Relaxed structures from a DFT study of the aqueous cleavage of the Zr-O bond of Zr(OH)3-OZr(OH)3 (a cluster model of ZrO2) by H3PO4; 2 further explicit waters

They can include metastable forms and fragments. Learned potentials proposed many of the starting structures.

The reactants' complex (13 H, 13 O, 1 P and 2 Zr atoms, singlet), relaxed in B3LYP-D4 in a continuum of water:
29
pbc="F F F"
O 2.259 1.353 0.136
Zr 1.567 -0.143 -1.445
O 0.605 -1.48 -2.674
O 3.374 -0.065 -2.281
O 1.113 -1.258 0.137
Zr -0.589 -1.831 0.893
O -0.197 -0.525 2.624
O -0.814 -3.492 1.952
O -2.213 -0.657 0.54
O -1.128 3.957 2.073
P -0.877 2.71 1.292
O 0.278 1.819 1.757
O -0.611 3.121 -0.222
O -2.215 1.844 1.308
O 0.282 1.379 -1.916
O -0.935 -2.782 -1.087
H -2.161 0.888 0.983
H 0.507 -1.438 -3.636
H 4.182 -0.511 -1.99
H -0.821 -0.512 3.367
H -0.136 -4.144 2.184
H -2.741 -0.758 -0.266
H -0.411 -2.33 -1.841
H 1.527 1.587 0.793
H -0.269 2.399 -0.851
H -0.012 0.448 2.349
H -0.385 1.226 -2.602
H 2.646 2.189 -0.166
H -1.825 -2.995 -1.411

The products' complex (13 H, 13 O, 1 P and 2 Zr atoms, singlet), relaxed in B3LYP-D4 in a continuum of water:
29
pbc="F F F"
O -0.854 0.179 -1.579
Zr -1.881 -0.917 0.113
O -2.601 -2.352 -1.021
O -1.439 1.11 1.026
O -0.081 -1.719 0.559
Zr 2.347 0.928 0.723
O 1.546 -0.11 2.223
O 0.838 2.303 0.567
O 3.922 1.98 1.262
O 1.73 0.411 -1.318
P 2.609 -0.889 -1.472
O 3.403 -0.767 -0.135
O 1.622 -2.128 -1.373
O 3.411 -1.003 -2.718
O -2.886 -1.235 1.804
O -3.632 0.368 -0.743
H 0.459 -1.313 1.272
H -3.118 -2.599 -1.797
H -0.569 1.597 0.841
H -1.643 1.235 1.965
H 0.718 2.859 -0.217
H 4.605 2.441 0.754
H -3.93 0.19 -1.649
H 0.142 0.308 -1.515
H 0.943 -2.029 -0.62
H 2.041 -0.457 2.98
H -2.897 -0.735 2.631
H -1.233 1.012 -1.9
H -3.572 1.334 -0.662

An intermediate (13 H, 13 O, 1 P and 2 Zr atoms, singlet), relaxed in B3LYP-D4 in a continuum of water:
29
pbc="F F F"
O 1.624 -2.159 0.077
Zr -0.353 -1.821 1.189
O -1.085 -3.651 0.826
O -2.101 -0.936 1.835
O 0.309 0.268 1.088
Zr -0.158 2.102 0.025
O -2.122 1.385 0.744
O 0.544 3.343 1.391
O -1.194 3.411 -1.069
O 1.86 1.971 -0.819
P 1.596 0.893 -1.902
O 0.046 0.783 -1.807
O 1.997 1.477 -3.337
O 2.339 -0.398 -1.763
O 0.612 -2.233 2.864
O -0.943 -1.463 -0.973
H 1.201 0.338 1.464
H -1.598 -4.005 0.088
H -2.93 -1.435 1.82
H -2.223 0.47 1.191
H 1.404 3.478 1.811
H -1.875 3.291 -1.745
H -0.575 -0.626 -1.391
H 1.901 -1.489 -0.62
H 1.595 2.339 -3.544
H -2.957 1.63 0.317
H 1.484 -2.448 3.219
H 2.405 -2.329 0.625
H -0.806 -2.184 -1.606

An intermediate (13 H, 13 O, 1 P and 2 Zr atoms, singlet), relaxed in B3LYP-D4 in a continuum of water:
29
pbc="F F F"
O 2.093 1.695 -0.078
Zr 2.117 -0.131 -1.407
O 2.466 -0.937 -3.212
O 3.868 -0.577 -0.577
O 0.788 -1.239 -0.539
Zr -0.863 -1.579 0.562
O -2.662 -1.447 2.107
O -1.949 -2.643 -0.733
O -0.247 -3.069 1.742
O -1.709 0.327 0.122
P -1.379 1.84 0.043
O -0.227 2.155 0.997
O -2.699 2.622 0.541
O -1.167 2.313 -1.375
O 0.917 1.376 -2.536
O 0.103 -0.184 2.235
H 0.085 1.775 -2.087
H 1.886 -0.905 -3.986
H 4.742 -0.167 -0.623
H -3.031 -2.281 2.443
H -2.438 -2.394 -1.53
H -0.028 -3.166 2.678
H 0.075 0.759 1.908
H 2.741 1.665 0.644
H -2.948 2.421 1.459
H -3.422 -0.902 1.846
H 0.658 1.116 -3.434
H 1.2 1.935 0.344
H 1.03 -0.375 2.446

An intermediate (13 H, 13 O, 1 P and 2 Zr atoms, singlet), relaxed in B3LYP-D4 in a continuum of water:
29
pbc="F F F"
O 1.477 -2.225 -0.085
Zr -0.409 -1.788 1.072
O -0.989 -3.611 0.599
O -2.181 -0.945 1.687
O 0.536 0.207 1.198
Zr -0.057 2.022 0.298
O -1.768 1.6 1.707
O 0.617 3.63 1.204
O -1.453 2.464 -1.03
O 1.429 1.727 -1.099
P 1.892 0.56 -2.032
O 0.689 -0.081 -2.691
O 2.817 1.258 -3.154
O 2.815 -0.386 -1.301
O 0.387 -2.191 2.863
O -1.047 -0.975 -0.979
H 1.459 0.195 1.498
H -1.07 -4.322 -0.048
H -3.026 -1.167 1.269
H -2.022 0.611 1.748
H 0.322 4.544 1.075
H -2.267 1.986 -1.241
H -1.8 -0.365 -0.997
H 1.482 -3.011 -0.653
H 2.333 1.873 -3.731
H -2.586 2.099 1.554
H 0.775 -1.564 3.489
H 2.026 -1.509 -0.558
H -0.38 -0.636 -1.665

An intermediate (13 H, 13 O, 1 P and 2 Zr atoms, singlet), relaxed in B3LYP-D4 in a continuum of water:
29
pbc="F F F"
O -1.778 0.695 -2.818
Zr -0.272 0.13 -1.664
O 1.003 1.728 -1.726
O -1.571 -1.665 -1.122
O -0.94 0.836 0.233
Zr 0.055 1.025 2.181
O 1.488 2.044 0.811
O 1.482 1.227 3.539
O -1.235 2.359 2.854
O 1.029 -1.044 1.513
P -0.139 -1.945 2.246
O -0.908 -0.71 2.858
O -0.946 -2.65 1.181
O 0.477 -2.811 3.297
O 1.195 -1.162 -1.008
O 0.389 -0.842 -3.633
H -1.891 0.694 0.371
H 0.758 2.568 -2.141
H -2.533 -1.553 -1.167
H -1.356 -2.06 -0.209
H 2.434 1.075 3.599
H -2.146 2.572 2.607
H 0.097 -0.493 -4.491
H -2.295 0.336 -3.551
H 1.393 1.994 -0.197
H 2.431 2.065 1.031
H 1.348 -2.06 -1.334
H 1.142 -1.168 0.492
H 1.288 -1.187 -3.754
